Computed values

formula & space group & theory & cell parameter a [Å] & cell length b [Å] & lattice parameter c [Å] & crystal density [g/cc] & average nearest-neighbor distance ⟨d_NN⟩ [Å] & average interlayer distance d [Å] \\
\hline
orthorhombic LaYTe6 & Amm2 & PBE+D3(BJ) & 4.329 & 4.327 & 25.67 & 6.860 & 3.128 & 12.84 \\